Calculated properties

Cu2GeTe2Se (space group Imm2) by RPBE (remark: +3.50 eV on another face) -> RPBE E_ad(OOH) 4.35 eV
Cu5Sn2Te7 (102) (space group C2), slab: large by RPBE -> RPBE E_ad(OOH) 3.401 eV
CeCuAsH (space group P-3m1), (01-12) surface by RPBE -> RPBE E_ad(OOH) 2.29 eV
eta6-Cu5Sn4 (space group C2) by RPBE -> RPBE E_ad(OOH) 3.55 eV